We ran DFT-PBEsol on tetragonal V3S [I-42m] (r2SCAN-optimized geometry) and found that its areal ballistic conductance for transport normal to the (001) plane is 0.404 ×10¹⁵ S/m², its areal ballistic conductance for transport normal to the (100) plane is 0.314 ×10¹⁵ S/m², its areal ballistic conductance for transport normal to the (110) plane is 0.322 ×10¹⁵ S/m², its areal ballistic conductance for transport normal to the (101) plane is 0.396 ×10¹⁵ S/m² and its areal ballistic conductance for transport normal to the (111) plane is 0.388 ×10¹⁵ S/m².
We ran DFT-PBEsol on orthorhombic SnPdY [Pnma] (at the r2SCAN equilibrium geometry, lattice constants ordered b < a < c) and found that its areal ballistic conductance for transport normal to the (001) plane is 0.319 ×10¹⁵ S/m², its areal ballistic conductance for transport normal to the (100) plane is 0.395 ×10¹⁵ S/m², its areal ballistic conductance for transport normal to the (010) plane is 0.472 ×10¹⁵ S/m², its areal ballistic conductance for transport normal to the (110) plane is 0.448 ×10¹⁵ S/m², its areal ballistic conductance for transport normal to the (101) plane is 0.374 ×10¹⁵ S/m² and its areal ballistic conductance for transport normal to the (011) plane is 0.444 ×10¹⁵ S/m².
We ran hybrid DFT (HSE06) on tetragonal Ni4ScAs2 [P42/mnm] (r2SCAN-optimized geometry) and found that its areal ballistic conductance for transport normal to the (001) plane is 0.635 ×10¹⁵ S/m², its areal ballistic conductance for transport normal to the (100) plane is 0.396 ×10¹⁵ S/m², its areal ballistic conductance for transport normal to the (110) plane is 0.429 ×10¹⁵ S/m², its areal ballistic conductance for transport normal to the (101) plane is 0.591 ×10¹⁵ S/m² and its areal ballistic conductance for transport normal to the (111) plane is 0.559 ×10¹⁵ S/m².
We ran hybrid DFT (HSE06) on orthorhombic AlPd2Sr2 [Fdd2] (crystal structure from r2SCAN, cell edges c, a, b in order of increasing length) and found that its areal ballistic conductance for transport normal to the (111) plane is 0.213 ×10¹⁵ S/m².
When tetragonal Ni2ZrSi2 [I4/mmm] (r2SCAN-optimized geometry) is calculated with LAK, the areal ballistic conductance for transport normal to the (001) plane is 0.905 ×10¹⁵ S/m², the areal ballistic conductance for transport normal to the (100) plane is 0.694 ×10¹⁵ S/m², the areal ballistic conductance for transport normal to the (110) plane is 0.663 ×10¹⁵ S/m², the areal ballistic conductance for transport normal to the (101) plane is 0.741 ×10¹⁵ S/m² and the areal ballistic conductance for transport normal to the (111) plane is 0.675 ×10¹⁵ S/m².
When orthorhombic Zn3La2Ge6 [Cmcm] (crystal structure from r2SCAN, cell edges c, a, b in order of increasing length) is calculated with DFT-PBEsol, the areal ballistic conductance for transport normal to the (001) plane is 0.263 ×10¹⁵ S/m², the areal ballistic conductance for transport normal to the (100) plane is 0.259 ×10¹⁵ S/m², the areal ballistic conductance for transport normal to the (010) plane is 0.123 ×10¹⁵ S/m², the areal ballistic conductance for transport normal to the (110) plane is 0.255 ×10¹⁵ S/m², the areal ballistic conductance for transport normal to the (101) plane is 0.283 ×10¹⁵ S/m² and the areal ballistic conductance for transport normal to the (011) plane is 0.258 ×10¹⁵ S/m².
When orthorhombic Al11La3 [Immm] (relaxed using the r2SCAN functional, a the shortest axis and c the longest) is calculated with LAK, the areal ballistic conductance for transport normal to the (111) plane is 0.277 ×10¹⁵ S/m².
When L12 Ag3Mg (r2SCAN-optimized geometry) is calculated with hybrid DFT (HSE06), the areal ballistic conductance for transport normal to the (001) plane is 0.825 ×10¹⁵ S/m², the areal ballistic conductance for transport normal to the (110) plane is 0.892 ×10¹⁵ S/m² and the areal ballistic conductance for transport normal to the (111) plane is 0.875 ×10¹⁵ S/m².
When orthorhombic PtCaP [Pmc21] (r2SCAN-relaxed structure, a < c < b) is calculated with DFT (r2SCAN) (remark: its Fermi surface is small, so slight doping could change this greatly; it has a gap, or nearly one, in some functional, so may be no metal), the areal ballistic conductance for transport normal to the (111) plane is 0.0197 ×10¹⁵ S/m².
When hexagonal InPdLu [P-62m] is calculated with RPBE (remark: not checked against measurements), the areal ballistic conductance for transport normal to the (0001) plane is 0.599 ×10¹⁵ S/m², the areal ballistic conductance for transport normal to the (10-10) plane is 0.355 ×10¹⁵ S/m², the areal ballistic conductance for transport normal to the (11-20) plane is 0.366 ×10¹⁵ S/m², the areal ballistic conductance for transport normal to the (10-11) plane is 0.594 ×10¹⁵ S/m² and the direction-averaged specific Sharvin conductance is 0.486 ×10¹⁵ S/m².
When tetragonal Ag2LaSi2 [I4/mmm] (r2SCAN-optimized geometry) is calculated with LAK, the areal ballistic conductance for transport normal to the (001) plane is 0.350 ×10¹⁵ S/m², the areal ballistic conductance for transport normal to the (100) plane is 0.349 ×10¹⁵ S/m², the areal ballistic conductance for transport normal to the (110) plane is 0.337 ×10¹⁵ S/m², the areal ballistic conductance for transport normal to the (101) plane is 0.356 ×10¹⁵ S/m² and the areal ballistic conductance for transport normal to the (111) plane is 0.347 ×10¹⁵ S/m².
We ran hybrid DFT (HSE06) on tetragonal Ni4LuP2 [P42/mnm] (r2SCAN-optimized geometry) and found that its areal ballistic conductance for transport normal to the (001) plane is 0.445 ×10¹⁵ S/m², its areal ballistic conductance for transport normal to the (100) plane is 0.496 ×10¹⁵ S/m², its areal ballistic conductance for transport normal to the (110) plane is 0.509 ×10¹⁵ S/m², its areal ballistic conductance for transport normal to the (101) plane is 0.466 ×10¹⁵ S/m² and its areal ballistic conductance for transport normal to the (111) plane is 0.474 ×10¹⁵ S/m².